NbSi2 (space group P6_222), free-standing 0.44 nm thick (0001) film, thickness 2 ML, temperature 300 K, current direction [10-10] | r2SCAN (remark: not checked against measurements) | ballistic conductance per width 4.42 G₀/nm | ballistic conductance per cross-sectional area 0.779 ×10¹⁵ S/m² | ratio to the bulk's ballistic conductance per area 2.26 | ratio to the bulk's conductivity (at the same constant relaxation time) 2.97
amorphous ternary oxide containing indium and gallium in a mole ratio of 2 to 1, O atom (bonded to 2 In and 1 Ga; 3.74 Å from the defect) at an O vacancy (charge +2; the missing O was bonded to 1 In and 2 Ga; nearest metals Ga at 2.3 Å, Ga at 2.4 Å, In at 2.4 Å, Ga at 3.1 Å and Ga at 3.1 Å) | r2SCAN (remark: not checked against measurements; a learned potential made the glass; the structure isn't a minimum in HSE06; includes a lasting rearrangement of the glass; without the cell's charged background, about 0.2 eV higher per unit of positive charge; with the core hole its sign may differ) | initial-state O 1s binding-energy shift (relative to its element's mean in the defect-free film) -0.15 eV | initial-state O 1s binding-energy shift (relative to the same atom without the defect) 0.29 eV
electron-impact ion-pair formation from gas-phase CHFClI giving CHFCl⁺ and I⁻ | PBE0-D3(BJ)//ωB97X-D3(BJ) (remark: not checked against measurements) | thermochemical threshold energy at 0 K 7.54 eV
dried amorphous SiO2, with strained, exposed Si and 1.4 free OH per nm², methylsilane adsorbed, 1.45 nm² cell | r2SCAN+rVV10 (remark: not checked against measurements; one patch of a glass that a learned potential made; the slab has a lower form) | molecular adsorption energy (negative if bound) -0.41 eV
unsupported (001) nanosheet comprising 6 cationic layers of orthorhombic Pca21-Hf0.5Zr0.5O2, polar axis c, Hf and Zr in alternate planes, with 2 × (O replaced by NH) on each face per 26 Å² cell, faces named by its polarization as cut | r2SCAN+rVV10 (remark: not checked against measurements; the film left that phase as it relaxed, and what it became depends on the search; rough, as the bare film leaves this phase) | energy change from the bare film (per O replaced by NH, taking up NH3 and giving off H2O, negative if favorable) 0.947 eV
the gas-phase dissociative ionization e⁻ + TiCl(OMe) → Ti(OMe) + Cl⁺ + 2 e⁻ | PBE0-D3(BJ)//ωB97X-D3(BJ) (remark: not checked against measurements; a ground state's spin is unsure) | thermochemical threshold energy at 0 K 18.18 eV
amorphous HfO2 surface with an OH density of 6.7 nm⁻², reaction O-H* + HfCp2Me2 → O-Hf(C5H5)2Me* + CH4 (HfCp2Me2 = bis(cyclopentadienyl)dimethylhafnium) at a full inhibitor layer of bis(dimethylamino)dimethylsilane (bound by SiMe2(NMe2)2 + H* → SiC4H12N* + C2H7N; 1.7 per nm²), lateral cell area 1.19 nm², under 10 Pa of gas | transition-state theory on optB88-vdW//r2SCAN+rVV10 (remark: not checked against measurements; one patch of a glass that a learned potential made; with estimated vibrations) | log10 of the net rate per site in s⁻¹, ignoring competing reactions (150 °C) -17.2 | log10 of the net rate per site in s⁻¹, ignoring competing reactions (250 °C) -14.5 | log10 of the net rate per site in s⁻¹, ignoring competing reactions (350 °C) -12.5
the aqueous cleavage of the B-O bond of B(OH)F-OSi(OH)3 (a cluster model of borosilicate glass) by F⁻, 3 further explicit waters, etchant at 1 mol/L, associative path | ωB97M-V/C-PCM//B3LYP-D4 (remark: this method missed its lab check; rough, as its top isn't a saddle) | Gibbs energy barrier at 25 °C (largest rise from the reactants or any minimum reached first) 104.3 kJ/mol | log10 of the Eyring rate per bond in s⁻¹ (25 °C, 1 mol/L of etchant) -5.5
ZnO:Be (50 cat%), layered hexagonal structure with the layers fixed flat, relaxed lattice parameters and positions (zero stress), one Zn24Be24O48 SQS, no configurational averaging | PBEsol (remark: not checked against measurements) | energy relative to the wurtzite phase 219.9 meV per formula unit
β-Si3N4(0001) with 6.0 F and 6.0 NH per nm², F atom (bonded to N of the surface) of reacted F2 (split into F (on N) and F (on Si)), coverage 0.67 per nm² | r2SCAN ΔSCF on r2SCAN+rVV10 geometries (remark: not checked against measurements; other products may be lower; less sure, as electrons probably drifted into a level that the hole pulls down) | core-level F 1s binding-energy shift (relative to F bonded to F in gaseous F2) -5.97 eV | final-state (screening) part of the F 1s shift (relative to F bonded to F in gaseous F2) -4.03 eV
HCl adsorbed on fluorinated rutile GeO2(110), with 5.6 terminal F and 5.6 bridging F per nm², coverage 0.93 per nm², intact | HSE06-D3//r2SCAN+rVV10 (remark: not checked against measurements; depends on the slab's thickness) | adsorption energy (negative if bound) -0.27 eV
gas-phase dissociation CuCp2 → CuCp + Cp | ωB97M-V//ωB97X-D3(BJ) (remark: not checked against measurements) | bond dissociation energy at 0 K 1.88 eV
isolated system of one neutral chromium atom and one neutral krypton atom, lowest state found, E(AB) − E(A) − E(B) | scalar-relativistic r2SCAN (remark: not checked against measurements) | interaction energy (0.25 Å apart) 9075.2 eV | interaction energy (0.3 Å apart) 5962.9 eV | interaction energy (0.35 Å apart) 4093.7 eV | interaction energy (0.4 Å apart) 2788.6 eV | interaction energy (0.45 Å apart) 1965.3 eV | interaction energy (0.5 Å apart) 1433.8 eV
CH3Br adsorbed on Si-terminated TiSi(210) (axes b < c < a) | RPBE//rev-vdW-DF2 (remark: the same calculation in rev-vdW-DF2 missed its lab check) | adsorption energy (negative if bound) -0.22 eV | formation energy (against CH4(g), HBr(g) and H2(g)) 0.62 eV
AlN (space group P6_3mc), As on Al's site at the inversion domain boundary of the type IDB* on (10-10), in the q = 0 charge state | HSE06 on r2SCAN geometries (remark: not checked against measurements) | segregation energy (on the site nearest the fault plane, negative if bound) -0.149 eV
diamond cubic Si (space group Fd-3m), substitutional nitrogen (NSi), lowest-energy structure taken separately for each charge | HSE06 | relaxation volume (charge -1, Fermi level at the valence band top) -21.9 Å³ | relaxation volume (charge -1, Fermi level at the conduction band bottom) -19.0 Å³ | slope of the formation energy with tensile biaxial strain in the (001) plane (charge -1, Fermi level at the valence band top) 168 meV/% | slope of the formation energy with tensile strain under uniaxial stress along [110] (charge -1, Fermi level at the valence band top, minimum over orientations) 3 meV/% | slope of the formation energy with tensile strain under uniaxial stress along [110] (charge -1, Fermi level at the valence band top, maximum over orientations) 154 meV/%